DFT results

According to GGA-PBEsol, Ba2PbMoO6 (C2/m) (remark: doubtful) has a conduction-band effective mass of 0.53 m₀.
According to LDA, BaPbAsCl (#25) (keeping the BaPbPCl lattice) (remark: doubtful) has an average Fermi velocity of 4.047 10⁵ m/s.
At the r²SCAN level, Tl2RhF6 (Fm-3m) (-3% uniaxial strain along [110]) shows a largest atomic spin magnetic moment of 0.615 μB, an elastic strain energy of -7.905 meV per atom and an axial stress under uniaxial loading (tensile positive) of -0.363 GPa.
Experiment gives unstrained LaFeO3 (orthorhombic perovskite, Pnma) a saturation moment per atom of 0.0088 μB (single crystal, in a saturating field, weak ferromagnetic moment of canted antiferromagnet, bulk). At the r²SCAN level, rhombohedral lanthanum ferrite (ε_[11-20] = +2%, uniaxial) (remark: doubtful: the cells may differ in a second way, such as a distortion that only some of them made, so their differences needn't come from the stated change) shows a magnetic moment of 0.99 Bohr magnetons per atom.
At the PET-OMat-S (machine-learned potential) level, Ba2Ir3Pt (Cm) shows an incompressibility of 107 GPa.
According to vdW-DF-cx, NbCrF6 (#123) has an average DOS within approximately ±0.2 eV of the Fermi level of 0.739 states/eV per atom, a spin polarization near EF of 40.88 % and a largest atomic spin magnetic moment of 3.598 μB.
At the TPSS level, LiP3O8 (#12) shows a conduction-band effective mass of 0.81 m₀.
According to r²SCAN, CdGaBiTe (#160) has a density of 6.412 g/cm3, an average nearest-neighbor distance ⟨dNN⟩ of 2.743 angstrom, a cell length a of 4.540 angstrom, a c-axis lattice parameter of 22.58 angstrom and a Bi-site bond length averaged over the 4 nearest neighbours of 2.791 angstrom.